| formula | symmetry | case | functional | electron affinity χ [eV] |
|---|---|---|---|---|
| Ca₂WO₅ (calcium tungsten oxide) | C2 | (001) surface, 10.7 Å slab | r2SCAN | 1.71 |
| HfPt4S4Se6 | Cm | sheet, 1 layer | HISS+SOC | 4.47 |
| Sr₂SbBr | R3̄m | (112̄0) surface, 7.1 Å slab | r2SCAN | 2.88 |
| MgIn₂Se₄ (magnesium indium selenide) | I4̄2m | (101) surface, 10.3 Å slab | r²SCAN+SOC | 4.60 |